Calculated properties

NbV6W in Amm2 / r²SCAN / calculated bandgap: 0.0 eV
Ca2MnAl2Si3O13H in P2_1/m / HSE06 / calculated bandgap: 3.5 eV
Ni-Pd-Pt compound NiPd8Pt2 in C2/m / HSE06 / calculated bandgap: 0.0 eV
mercury palladium sulfide (HgPdS2) in C2/c / HSE06 / calculated bandgap: 1.9 eV
RbLiTeO4 in I-4 / HSE06 / calculated bandgap: 5.0 eV
CeIr2Sn2 in P4/nmm / r²SCAN / calculated bandgap: 0.0 eV
GdBiSe3 in R3m / HSE06 / calculated bandgap: 1.6 eV
thallium lanthanum yttrium sulfide (Tl3LaY2S6) in C2/m / r2SCAN+rVV10 / calculated bandgap: 1.9 eV